Formula; Space group; Functional; Remark; Magnetic moment [Bohr magnetons per atom]
Ni2LuGe2; I4/mmm; DFT (r2SCAN); -; 0.0
BaRh2Si2; P21/c; DFT (r2SCAN); -; 0.0
MgCuAs; P4/nmm; DFT (r2SCAN); -; 0.0
AlNi2Ca; Pmma; DFT (r2SCAN); -; 0.0
Al3VSc2; R-3m; DFT (r2SCAN); -; 0.0
Bi16CuMg7Ca16; P1; r2SCAN+rVV10; -; 0.0
NaBi5Nb4O18; Cm; r2SCAN+rVV10; -; 0.0
Au2BaF8; I-4; DFT (r2SCAN); -; 0.0
RuMn3Cu3CaO12; R-3; DFT (r2SCAN); -; 0.4
La3Ga5O12; Ia-3d; DFT-PBEsol; -; 0.0
CoSc7Br12; R-3; r2SCAN+rVV10; -; 0.0
CaBa15Te8O40; P1; r2SCANh; -; 0.0
Sc3AsTe2; C2/m; r2SCAN+rVV10; -; 0.0
LiCuAl2Te4; I-4; r2SCAN+rVV10; -; 0.0
AlCu2La2; Immm; r2SCAN+rVV10; -; 0.0
Be3Ni5; Cmmm; DFT (r2SCAN); -; 0.0
Nb5Ti7Li7O30; P3; r2SCAN+rVV10; -; 0.0
Al5V2Ge5; Cmcm; DFT-PBEsol; -; 0.0
Ti4ScN5; I4/m; DFT (r2SCAN); -; 0.0
calcium monophosphide; P-62m; DFT (r2SCAN); -; 0.0
TaLa2NaO6; P2_1/c; r2SCAN+rVV10; -; 0.0
Zn7La8C8As; Cm; DFT (r2SCAN); -; 0.0
MgDyCsTe3; Cmcm; r2SCAN+rVV10; 4f moments left out; 0.0
ThCsSe2; P6_3/mmc; r2SCAN+rVV10; -; 0.0